## Mg₃ZrTi₂N₆ (magnesium zirconium titanium nitride) [C2/m]
DFT (r2SCAN) results
bandgap pressure coefficient α_P: -4.8 meV/GPa
calculated band gap volume deformation potential: 1.00 eV
calculated direct band gap deformation potential ∂E_g,dir/∂ln V: 0.79 eV
B: 205 GPa